Simulation summary

formula & symmetry & case & method & lowest zone-centre optic mode frequency (negative when imaginary) [1/cm] \\
\hline
monoclinic TaW2S4 & C2/m & on the lattice of VW2S4 & r²SCAN & 116.3 \\
trigonal Ba3Fe2PbSe9 & P-3m1 & - & r²SCAN & -45.12 \\
Li2NaInCl6 & R3 & - & PBEsol & 88.49 \\
cubic Pd3In & Pm-3m & -1% uniaxial strain along [001] & PBEsol & 122.6 \\
monoclinic HfZrSe2Te2 & C2/m & -2.4% biaxial strain in the (100) plane, other dimensions held & rVV10 & 61.52 \\
orthorhombic NbRuIrCo & Pmmm & +1.6% biaxial strain in the (001) plane & vdW-DF-C09 & 139.0 \\
trigonal Ca3Li2Zn2P4 & P-3m1 & - & PBEsol & 63.24 \\
tetragonal Cu2IrHg & P4/mmm & - & PBEsol & 95.43 \\